When the (010) surface of MnFe3Co (Imm2) (3.5 Å film) is calculated with DFT-r2SCAN (remark: doubtful: it includes the strain energy of another functional's geometry), the surface energy is 1.60 J/m².
When strontium rhodium cobalt silicide (SrRhCoSi2) (I-4m2, tetragonal) is calculated with DFT-PBEsol, the formation energy is -0.75 eV per atom.
We ran SCAN on the (110) surface of Pb3Se2Te (P2/m) (11.4 Å film) and found that its electron affinity is 4.17 eV.
We ran DFT-HSE06 on Hf substituting for Ti in Ti6N (C2/m) (1 in 24) (remark: doubtful: it includes the strain energy of another functional's geometry) and found that its substitution energy is 0.30 eV.
When palladium incorporated on the platinum sublattice (Pd(Pt)) (4-fold site) in yttrium iron platinum germanide (Y2FePt3Ge4) (P-4m2, tetragonal) (on 1 of 12 sublattice sites) is calculated with DFT-r2SCAN, the density of states within about 0.4 eV of the Fermi level is 0.449 states/eV per atom.
When a substitutional Bi impurity at the Al site (6-fold site) in delta-Al₃Ni₂ (1 of 18 replaced) is calculated with DFT-r2SCAN, the substitution energy is 2.80 eV.
We ran DFT-PBEsol on AgMnO2 (C2/m) (remark: not the ground state) and found that its volume is 12.2 Å³ per atom.
We ran vdW-DF-cx on iron incorporated on the tantalum sublattice (Fe(Ta)) in TaPtS2Se2 (P3m1, trigonal) (on 1 of 4 sublattice sites) and found that its density of states within about 0.4 eV of the Fermi level is 0.247 states/eV per atom.
When Ba5SrS3I6 (Cm, monoclinic) is calculated with r2SCAN+D3(BJ), the volume is 41.8 Å³ per atom.
When a two-dimensional structure of uranyl metaborate (C2/c, monoclinic) (1-layer slab) is calculated with r2SCAN+D4, the hole mass (harmonic mean over directions) is 4.249 m_e.
When the (110) surface of WMoPt4 (P4/mmm) (7.8 Å film) is calculated with DFT-PBEsol, the density of states within about 0.2 eV of the Fermi level is 0.894 states/eV per atom.
We ran DFT-HSE06 on the (110) surface of MgHfPtPd (F-43m) (4.6 Å film) and found that its density of states within about 0.2 eV of the Fermi level is 0.479 states/eV per atom.
When Sc substituting for Lu in LuPt2Si2 (P4/nmm) (1 in 8) is calculated with DFT-PBEsol, the density of states within about 0.4 eV of the Fermi level is 0.445 states/eV per atom.
We ran DFT-PBEsol on lead cadmium tin telluride (PbCd3SnTe5) (Cm, monoclinic) (remark: doubtful: the cell and its end members may not have kept one structure) and found that its energy of mixing from PbSn4Te5 and PbCd4Te5 in the I4/m structure is -2.619 meV/atom.
When the (100) surface of cesium rubidium palladium selenide (CsRbPdSe2) (Imm2, orthorhombic) (film thickness 15.3 Å) is calculated with DFT-HSE06, the electron affinity is 2.19 eV.
We ran DFT-HSE06 on the (010) surface of Au4CuGa (Cmmm) (5.4 Å film) (remark: doubtful: the k-mesh, or the interpolation on it, may be too coarse) and found that its work function is 4.60 eV.
When MnAsSe4 (P-1, triclinic) is calculated with r2SCAN+rVV10, the volume is 22.3 Å³ per atom.
When iodine incorporated on the tellurium sublattice (I(Te)) (site 3 of 6) in a sheet of SnSb3Te6 (on 1 of 12 sublattice sites) is calculated with DFT-HSE06 (remark: doubtful), the work function is 5.06 eV.
We ran OFR2 on Mg2Zn4Se2S3Te (Cm) (remark: doubtful: it includes the strain energy of another functional's geometry) and found that its formation energy is -0.93 eV per atom.
We ran DFT-PBEsol on titanium aluminum antimonide (Ti8AlSb2) (C2/m, monoclinic) (remark: without LO-TO splitting) and found that its highest zone-center phonon frequency is 325 cm⁻¹.
When the (100) surface of SrAg2SbAs (P4/nmm, tetragonal) (film thickness 9.2 Å) is calculated with DFT-r2SCAN, the work function is 4.35 eV.
We ran DFT-HSE06 on a neutral vacancy on the copper sublattice (V(Cu)) (next to 4 Au and 8 Cu) in intermetallic AuCu4 (Immm, orthorhombic) (35-site supercell, μ_Cu at the Cu-rich limit) (remark: doubtful: it includes the strain energy of another functional's geometry) and found that its formation energy is 0.73 eV.
We ran DFT-PBEsol on the (010) surface of intermetallic ZrTi2Nb6 (C2/m, monoclinic) (film thickness 4.6 Å) and found that its work function is 4.38 eV.
We ran PET-OMat-S+D3(BJ) (machine-learned potential) on barium incorporated on the rubidium sublattice (Ba(Rb)) in cesium rubidium osmium oxide (CsRbOsO4) (I-4, tetragonal) (on 1 of 4 sublattice sites) and found that its substitution energy is -1.70 eV.
When neutral antisite bismuth on the calcium sublattice (Bi(Ca)) (next to 5 Ag, 3 Bi and 6 Ca) in intermetallic Ca4Ag3Bi (R-3m, rhombohedral) (32 atoms per supercell) is calculated with DFT-PBEsol, the mean outward shift of the defect site's first shell of neighbours is -0.020 Å and the largest shift of a host atom is 0.310 Å.
We ran DFT-HSE06 on the (11-20) surface of RbLiGeF6 (P312, trigonal) (film thickness 10.4 Å) and found that its ionization potential is 8.29 eV.
We ran DFT-PBEsol on intermetallic FeCo3Ni2 (P3m1, trigonal) and found that its lowest optical phonon at the zone centre (negative if imaginary) is 66.37 cm⁻¹.
We ran vdW-DF-C09 on ordered WTe1.25S0.75 (Cm, monoclinic) (remark: doubtful) and found that its mean electron effective mass is 0.48 electron masses.
We ran DFT-r2SCAN on the (11-20) surface of strontium nickel fluoride (SrNiF6) (R-3m, rhombohedral) (film thickness 10.7 Å) and found that its calculated smallest direct gap is 1.813 eV.
We ran GAM on Ba2GeTe4 (P21/m, monoclinic) (remark: doubtful) and found that its mean electron effective mass is 0.75 electron masses.
We ran DFT-r2SCAN on bismuth incorporated on the selenium sublattice (Bi(Se)) (next to 4 Cu) in ordered Cu2Te0.5Se2.5 (Pmmn, orthorhombic) (on 1 of 20 sublattice sites) and found that its substitution energy is 1.09 eV.
We ran SOGGA on a neutral N interstitial in TiAgAl2 (I-4m2) (36-atom cell) and found that its density of states within about 0.4 eV of the Fermi level is 0.746 states/eV per atom.